DFT results

- the reaction 6 Al(N(CH3)2)3(g) + TiCpCl3(g) → Al3Ti(s) + 3 AlCl(g) + 18 CH3NCH2(g) + 5/2 C2H2(g) + 9 H2(g): rev-vdW-DF2 (remark: this method missed its lab check, putting depositions too far uphill) electronic energy of reaction 35.76 eV, Gibbs reaction energy at 200 °C, all gases at 1 bar each 13.64 eV, Gibbs reaction energy at 300 °C, all gases at 1 bar each 9.78 eV, Gibbs reaction energy at 400 °C, all gases at 1 bar each 5.89 eV
- germanium, (As_Ge + O_i) complex, at the measured lattice, charge +1, atom: Ge with 1 O at 1.78 Å, 2 Ge at 2.43 to 2.44 Å and 1 As at 2.46 Å, 1.8 Å from the defect: DFT-r2SCAN ground-state partial charge on germanium from Bader analysis 0.70 e, change in Ge Bader charge relative to the perfect crystal 0.70 e
- hexagonal Zr3O (space group P6_322), r2SCAN structure: r²SCAN + SOC ρ₀λ product along a (constant mean free path approximation) 37.4 ×10⁻¹⁶ Ω m², c-axis ρ₀λ figure of merit in the constant-mean-free-path approximation 11.3 ×10⁻¹⁶ Ω m², resistivity-mean free path product ρλ in the constant-λ approximation (from the orientationally averaged conductivity) 21.2 ×10⁻¹⁶ Ω m²
- the reaction SiH2N(CH3)2* → SiHN(CH3)2* + H* on Si-terminated Mo5Si3(110): RPBE//rev-vdW-DF2 (remark: not checked against measurements) ΔE_r (each adsorbed species calculated separately) -0.15 eV
- Al in place of one Ni atom 5.0 Å below the Ni/Si-terminated NiSi(010) surface, axes b < a < c: rev-vdW-DF2 h_Al above the clean-surface top atomic plane -4.92 Å, distance of Al from the ideal lattice position 0.12 Å, Al–Si NN distance 2.44 Å, Al–Ni NN distance 2.56 Å, QTAIM charge of Al 1.87 e, largest host-lattice atomic displacement u_max 0.23 Å
- oxygen interstitial defect in amorphous In-Ga-Zn oxide of metal composition In:Ga:Zn = 3:1:1, at a site where it rests at charge 0 as a peroxide ion, with O bonded to Zn at 1.97 Å, Ga at 2.04 Å, and O bonded to In at 2.09 Å, In at 2.19 Å, Fermi level at the conduction band minimum, against ½O2: DFT-HSE06 (remark: a learned potential made the glass; not checked against measurements, and a related check on crystals missed; one site in one model) E_f (q = 0) 0.61 eV, E_f (q = -2) -0.12 eV
- W(110) with one in four surface atoms substituted by Ga: r²SCAN+rVV10 (remark: the added element's arrangement is assumed) E_vac − E_F 4.78 eV
- C40 molybdenum disilicide, Ti_i center: DD-RSH-CAM (remark: a lower state may be missing; a further charge may be stable; a charge may not be stable; this method missed its lab check) highest stable charge state 2 e, lowest stable charge state 0.00 e